formula	symmetry	system	method	remark	total magnetic moment per cell [μ_B]	maximum atom-resolved spin moment [μ_B]
YAlO3 (yttrium orthoaluminate)	R-3c	cadmium at the aluminum position, 1 in 8	DFT (PBE)	-	0.999	0.089
Al2PAs	P3m1	neutral vacancy on the arsenic sublattice (site 2 of 2), 32-atom cell	r2SCAN meta-GGA	doubtful: the moment doesn't fit the electron count, so bands are partly filled on this k-mesh	0.888	0.061
CdZnO2	P3m1	manganese at the zinc position (site 2 of 3), 1 in 9	PW91	doubtful: the moment doesn't fit the electron count, so bands are partly filled on this k-mesh	4.875	4.369
Al8P3As5	Cm	Se substituting for As (site 3 of 5), 1 in 10	DFT (PBE)	doubtful	0.278	0.005
SiO2 (silica)	C2	aluminum at the silicon position (site 2 of 3), 1 in 8	DFT (PBE)	-	1	0.118
NaCl-type sodium bromide	-	lead at the sodium position, 1 in 16	r2SCAN meta-GGA	-	1	0.479
InGaP2	Pmn21	neutral antisite gallium on the phosphorus sublattice (next to 3 Ga and 1 In), under -2.25% of biaxial strain in the (001) plane, 32-atom cell	DFT (PBE)	doubtful	0.169	0.015
MgMnS2	Pm	neutral interstitial copper atom, 32-atom cell	DFT-LDA	doubtful	0.076	4.234
In2GaN3	P3m1	magnesium at the indium position (site 2 of 2), 25% Mg	r2SCAN+rVV10	doubtful: the moment doesn't fit the electron count, so bands are partly filled on this k-mesh	0.804	0.594
ScSbSeTe2	Cm	Pb substituting for Sc (9-fold site), 1 in 6	DFT-LDA	doubtful	0.070	0.012
4H-ZnS	P63mc	In substituting for Zn (site 1 of 2), 6.25% In	B3LYP	doubtful	0.499	0.094
LiC	Immm	boron at the carbon position, under -1.5% of biaxial strain in the (100) plane, 1 in 16	revTPSS	-	1	0.352
Mg2GeSiN4	I-4	neutral vacancy on the magnesium sublattice (site 2 of 2), 40-atom cell	DFT (PBEsol)	-	2	0.266
Mg7ZnO8	P2/m	lithium at the magnesium position (site 3 of 5), 14.3% Li	optB88-vdW	-	0.999	0.215
chalcopyrite magnesium silicon nitride	-	neutral vacancy on the nitrogen sublattice, 32-atom cell	PBE+D3	-	0.994	0.397
InGaAl4P4As2	C2	neutral Al vacancy (site 4 of 4), 48-atom cell	DFT (PBEsol)	doubtful	0.238	0.022